First-principles data

When an O atom (bonded to 2 In, 1 Ga and 1 Zn at 1.91 to 2.30 Å) in amorphous InGaZnO₄ with a low mass density of 5.53 g cm⁻³ (quenched sample no. 5, free of defects) is calculated with r²SCAN with semicore states (remark: such values missed their lab check; a learned potential made the glass), the NQCC C_Q for ¹⁷O is 2.60 MHz.